First-principles data

DFT-r2SCAN predicts that Na2ZnGeO4 (Pc) has an effective hole mass m_h* along the direction of largest mass of 22.05 m₀, a separation ΔE between the top valence band and the next lower band at the hole band edge of 0.20 eV, a minimum CB to CB+1 separation ΔE_min around the CBM of 3.26 eV and a smallest separation ΔE_min to the next band for near-edge hole states of 0.00 eV.
DFT-PBEsol predicts that Ac2 Mg1 O4 (Cmce, orthorhombic) has an effective hole mass m_h* along the direction of largest mass of 5.60 m₀, a valence-band DOS effective mass of 5.65 m₀, a separation ΔE between the top valence band and the next lower band at the hole band edge of 0.29 eV and a smallest separation ΔE_min to the next band for near-edge hole states of 0.12 eV.
DFT-r2SCAN gives FePS (P21/c) an effective hole mass m_h* along the direction of largest mass of 5.005 m₀, a separation ΔE between the top valence band and the next lower band at the hole band edge of 0.00 eV and an n-type N_v*K* of 1.2.
DFT-r2SCAN predicts that cubic barium metatitanate (Pm3̄m, cubic) has an effective hole mass m_h* along the direction of largest mass of 1.96 m₀, a separation ΔE between the top valence band and the next lower band at the hole band edge of 0.00 eV, a minimum CB to CB+1 separation ΔE_min around the CBM of 0.00 eV, a smallest separation ΔE_min to the next band for near-edge hole states of 0.00 eV, an energy separation between the CBM and the opposite-spin conduction band edge of 0.00 eV and an absolute VBM offset between spin channels of 0.00 eV.
r2SCAN+rVV10 predicts that Cs2 O3 Sn2 (I2₁3, cubic) has an effective hole mass m_h* along the direction of largest mass of 0.37 m₀, a separation ΔE between the top valence band and the next lower band at the hole band edge of 1.52 eV, a minimum CB to CB+1 separation ΔE_min around the CBM of 0.00 eV and a smallest separation ΔE_min to the next band for near-edge hole states of 1.35 eV.
r2SCAN+D4 predicts that P-aurous bromide has an effective hole mass m_h* along the direction of largest mass of 12.86 m₀, a valence-band DOS effective mass of 2.20 m₀, a separation ΔE between the top valence band and the next lower band at the hole band edge of 0.00 eV and a smallest separation ΔE_min to the next band for near-edge hole states of 0.00 eV.
DFT-r2SCAN gives andalusite (Al₂SiO₅) an effective hole mass m_h* along the direction of largest mass of 11.86 m₀, a separation ΔE between the top valence band and the next lower band at the hole band edge of 0.17 eV, a minimum CB to CB+1 separation ΔE_min around the CBM of 1.90 eV, a smallest separation ΔE_min to the next band for near-edge hole states of 0.05 eV, an energy separation between the CBM and the opposite-spin conduction band edge of 0.00 eV and an absolute VBM offset between spin channels of 0.00 eV.
DFT-r2SCAN predicts that Pb2 S3 Sr1 (P3̄m1, trigonal) has an effective hole mass m_h* along the direction of largest mass of 0.49 m₀, a separation ΔE between the top valence band and the next lower band at the hole band edge of 1.26 eV, a minimum CB to CB+1 separation ΔE_min around the CBM of 1.32 eV, a smallest separation ΔE_min to the next band for near-edge hole states of 1.03 eV, an energy separation between the CBM and the opposite-spin conduction band edge of 0.00 eV and an absolute VBM offset between spin channels of 0.00 eV.
DFT-r2SCAN predicts that β-trimagnesium diarsenide (P3̄m1, trigonal) has an effective hole mass m_h* along the direction of largest mass of 1.42 m₀, a separation ΔE between the top valence band and the next lower band at the hole band edge of 0.50 eV, a minimum CB to CB+1 separation ΔE_min around the CBM of 0.62 eV, a smallest separation ΔE_min to the next band for near-edge hole states of 0.41 eV, an energy separation between the CBM and the opposite-spin conduction band edge of 0.00 eV and an absolute VBM offset between spin channels of 0.00 eV.
DFT-r2SCAN gives Ag3CuS2 (Pmmn) an effective hole mass m_h* along the direction of largest mass of 2.51 m₀, a separation ΔE between the top valence band and the next lower band at the hole band edge of 0.44 eV and a mean effective mass m* of the heavier charge carrier of 0.57 m₀.
r2SCAN+rVV10 gives Cu2 O2 Sr1 (I4₁/amd, tetragonal) an effective hole mass m_h* along the direction of largest mass of 5.20 m₀, a separation ΔE between the top valence band and the next lower band at the hole band edge of 0.00 eV, a minimum CB to CB+1 separation ΔE_min around the CBM of 0.09 eV, a smallest separation ΔE_min to the next band for near-edge hole states of 0.00 eV, an energy separation between the CBM and the opposite-spin conduction band edge of 0.00 eV and an absolute VBM offset between spin channels of 0.00 eV.
r2SCAN+rVV10 predicts that K1 Sb1 Sn1 (P6₃mc, hexagonal) has an effective hole mass m_h* along the direction of largest mass of 1.21 m₀, a separation ΔE between the top valence band and the next lower band at the hole band edge of 0.73 eV, a minimum CB to CB+1 separation ΔE_min around the CBM of 0.49 eV, a smallest separation ΔE_min to the next band for near-edge hole states of 0.59 eV and a hole Fermi surface complexity factor of 4.4.